Calculated properties

[r2SCAN meta-GGA] CaRhCoP2 [I-4m2], (1 0 0) surface plane, 7.8 Å slab: magnetic moment = 0.0 μB/atom
[GGA-PBEsol] Cr4AgZnSe8 [I-4m2]: density of states within about 0.4 eV of the Fermi level = 0.319 states/eV per atom, spin polarisation near the Fermi level = 73.83 %, largest spin moment on one atom = 2.809 μB